Q: What does r²SCAN give for the (010) surface of Y3Sc7 (space group C2/m) (9.4 Å film)?
A: The average nearest-neighbor distance is 3.167 Å, the vertical distance between the film's topmost and bottommost nuclei is 7.127 Å and the shortest interatomic distance is 3.079 Å.

Q: What does r²SCAN give for the (10-10) face of hexagonal MoZr2B6 (space group P6/mmm, No. 191) (film thickness 18.6 Å)?
A: The average nearest-neighbor distance is 1.996 Å, the vertical distance between the film's topmost and bottommost nuclei is 17.16 Å and the shortest interatomic distance is 1.664 Å.

Task: estimate the r²SCAN result for the (010) face of monoclinic BaAs3 (space group P21/c, No. 14) (film thickness 3.9 Å).
Answer: average nearest-neighbor distance 2.653 Å, vertical distance between the film's topmost and bottommost nuclei 4.129 Å and shortest interatomic distance 2.394 Å

Q: What does r²SCAN give for the (11-20) face of rhombohedral ordered Sn0.4Ge0.6Se0.2Te0.8 (space group R3m, No. 160) (film thickness 4.3 Å)?
A: The average nearest-neighbor distance is 2.753 Å, the vertical distance between the film's topmost and bottommost nuclei is 2.154 Å and the shortest interatomic distance is 2.585 Å.

Q: What does HSE06 give for the (001) face of Gd2S3-type yttrium(III) oxide (space group Pnma, No. 62) (film thickness 6.4 Å)?
A: The average nearest-neighbor distance is 2.126 Å, the vertical distance between the film's topmost and bottommost nuclei is 5.051 Å and the shortest interatomic distance is 2.082 Å.

Task: estimate the r²SCAN result for the (110) face of orthorhombic Sn4Rh (space group Ccce, No. 68) (film thickness 11.1 Å).
Answer: average nearest-neighbor distance 2.681 Å, vertical distance between the film's topmost and bottommost nuclei 10.08 Å and shortest interatomic distance 2.656 Å

Q: What does HSE06 give for the (110) face of orthorhombic CdAg2SiS2Se2 (space group Fmm2, No. 42) (film thickness 14.1 Å)?
A: The average nearest-neighbor distance is 2.310 Å, the vertical distance between the film's topmost and bottommost nuclei is 15.01 Å and the shortest interatomic distance is 2.081 Å.

Q: What does r²SCAN give for the (11-20) face of rhombohedral ZnRh2Ba (space group R3m, No. 160) (film thickness 4.4 Å)?
A: The average nearest-neighbor distance is 2.592 Å, the vertical distance between the film's topmost and bottommost nuclei is 2.543 Å and the shortest interatomic distance is 2.379 Å.

Q: What does HSE06 give for the (110) surface of CsLiPbSe2 (space group C2/m) (8.6 Å film)?
A: The average nearest-neighbor distance is 2.749 Å, the vertical distance between the film's topmost and bottommost nuclei is 6.932 Å and the shortest interatomic distance is 2.463 Å.

Q: What does r²SCAN give for the (010) face of monoclinic VLaOSe2 (space group C2/m, No. 12) (film thickness 7.8 Å)?
A: The average nearest-neighbor distance is 2.261 Å, the vertical distance between the film's topmost and bottommost nuclei is 6.110 Å and the shortest interatomic distance is 1.752 Å.

Task: estimate the PBEsol result for the (100) surface of CaFe2SiP (space group I4mm) (5.8 Å film).
Answer: average nearest-neighbor distance 2.346 Å, vertical distance between the film's topmost and bottommost nuclei 4.074 Å and shortest interatomic distance 2.142 Å

Q: What does PBEsol give for a (001) surface slab of ordered Ba0.75Sr0.25 (t_film ≈ 14 Å, surface ∥ parent {110}_cubic, outermost Ba → La)?
A: The average nearest-neighbor distance is 3.617 Å, the thickness between the outermost atoms is 10.51 Å and the substituent–host nearest-neighbor distance in the film is 3.611 Å.

Q: What does r²SCAN give for the (001) face of orthorhombic AlTi2O5 (space group Cmcm, No. 63) (film thickness 19.3 Å)?
A: The average nearest-neighbor distance is 1.864 Å, the vertical distance between the film's topmost and bottommost nuclei is 17.27 Å and the shortest interatomic distance is 1.719 Å.

Task: estimate the r²SCAN result for the (110) surface of Y2ScAg (space group P4/mmm) (7.4 Å film).
Answer: average nearest-neighbor distance 3.081 Å, vertical distance between the film's topmost and bottommost nuclei 4.855 Å and shortest interatomic distance 3.032 Å

Q: What does r²SCAN give for the (11-20) face of trigonal Rh2SrO6 (space group P-31m, No. 162) (film thickness 10.4 Å)?
A: The average nearest-neighbor distance is 1.944 Å, the vertical distance between the film's topmost and bottommost nuclei is 9.518 Å and the shortest interatomic distance is 1.748 Å.

Task: estimate the r²SCAN+D3(BJ) result for a nanosheet of monoclinic ordered In0.75Ga0.25Se (space group Cm, No. 8) (2 layers thick).
Answer: average nearest-neighbor distance 2.570 Å, thickness between the outermost atoms 13.69 Å and mean spacing of neighbouring layers 8.387 Å

Q: What does r²SCAN give for the (100) face of monoclinic NiPd2VGe2 (space group P21/m, No. 11) (film thickness 18.6 Å)?
A: The average nearest-neighbor distance is 2.480 Å, the vertical distance between the film's topmost and bottommost nuclei is 16.56 Å and the shortest interatomic distance is 2.365 Å.

Q: What does r²SCAN give for the (11-20) face of trigonal ordered InP0.5As0.25Sb0.25 (space group P3m1, No. 156) (film thickness 8.6 Å)?
A: The average nearest-neighbor distance is 2.586 Å, the vertical distance between the film's topmost and bottommost nuclei is 7.682 Å and the shortest interatomic distance is 2.492 Å.

Q: What does HSE06 give for the (11-20) face of trigonal ordered Cd0.25Zn0.75Se0.5Te0.5 (space group P3m1, No. 156) (film thickness 6.3 Å)?
A: The average nearest-neighbor distance is 2.500 Å, the vertical distance between the film's topmost and bottommost nuclei is 5.048 Å and the shortest interatomic distance is 2.389 Å.

Task: estimate the PBEsol result for the (100) face of tetragonal CoIrCaSi2 (space group I-4m2, No. 119) (film thickness 4.0 Å).
Answer: average nearest-neighbor distance 2.402 Å, vertical distance between the film's topmost and bottommost nuclei 2.420 Å and shortest interatomic distance 2.266 Å

Q: What does r²SCAN give for the (010) face of orthorhombic B5PAs2Sb2 (space group Imm2, No. 44) (film thickness 3.5 Å)?
A: The average nearest-neighbor distance is 1.998 Å, the vertical distance between the film's topmost and bottommost nuclei is 3.832 Å and the shortest interatomic distance is 1.837 Å.

Task: estimate the HSE06 result for the (001) face of tetragonal SnSrRb2Te4 (space group I-42m, No. 121) (film thickness 19.9 Å).
Answer: average nearest-neighbor distance 3.045 Å, vertical distance between the film's topmost and bottommost nuclei 19.34 Å and shortest interatomic distance 2.752 Å

Q: What does r²SCAN give for the (100) face of orthorhombic Al6Au2Pd (space group Immm, No. 71) (film thickness 4.2 Å)?
A: The average nearest-neighbor distance is 2.521 Å, the vertical distance between the film's topmost and bottommost nuclei is 2.090 Å and the shortest interatomic distance is 2.463 Å.

Q: What does r²SCAN give for the (100) face of tetragonal Rh2Ti2Y (space group I4/mmm, No. 139) (film thickness 4.2 Å)?
A: The average nearest-neighbor distance is 2.431 Å, the vertical distance between the film's topmost and bottommost nuclei is 2.149 Å and the shortest interatomic distance is 2.305 Å.

Task: estimate the r²SCAN result for the (110) surface of PtNiCu3 (space group Imm2) (6.3 Å film).
Answer: average nearest-neighbor distance 2.497 Å, vertical distance between the film's topmost and bottommost nuclei 4.344 Å and shortest interatomic distance 2.459 Å

Task: estimate the r²SCAN result for the (101) face of tetragonal Ag2MgCa3 (space group P4/mmm, No. 123) (film thickness 10.4 Å).
Answer: average nearest-neighbor distance 3.151 Å, vertical distance between the film's topmost and bottommost nuclei 9.139 Å and shortest interatomic distance 2.985 Å

Q: What does HSE06+D3 give for a nanosheet of monoclinic Bi5SbSe2Te7 (space group Cm, No. 8) (2 layers thick)?
A: The average nearest-neighbor distance is 3.025 Å, the thickness between the outermost atoms is 17.68 Å and the mean spacing of neighbouring layers is 10.36 Å.

Q: What does r²SCAN give for the (100) face of orthorhombic In3Ru (space group Pnma, No. 62) (film thickness 7.3 Å)?
A: The average nearest-neighbor distance is 2.655 Å, the vertical distance between the film's topmost and bottommost nuclei is 6.498 Å and the shortest interatomic distance is 2.633 Å.

Q: What does r²SCAN give for the (11-20) face of hexagonal Mo3TaC2N2 (space group P-6m2, No. 187) (film thickness 5.8 Å)?
A: The average nearest-neighbor distance is 2.036 Å, the vertical distance between the film's topmost and bottommost nuclei is 4.243 Å and the shortest interatomic distance is 2.000 Å.

Task: estimate the r²SCAN result for the (100) face of tetragonal TaBa2S2Se2 (space group I4/mmm, No. 139) (film thickness 11.9 Å).
Answer: average nearest-neighbor distance 2.696 Å, vertical distance between the film's topmost and bottommost nuclei 9.897 Å and shortest interatomic distance 2.249 Å

Task: estimate the r²SCAN result for the (100) face of tetragonal Zr3Se2 (space group I4/mmm, No. 139) (film thickness 7.3 Å).
Answer: average nearest-neighbor distance 2.717 Å, vertical distance between the film's topmost and bottommost nuclei 5.995 Å and shortest interatomic distance 2.647 Å

Task: estimate the r²SCAN result for the (100) surface of LaNiRuGe2 (space group I-4m2) (10.2 Å film).
Answer: average nearest-neighbor distance 2.478 Å, vertical distance between the film's topmost and bottommost nuclei 8.629 Å and shortest interatomic distance 2.274 Å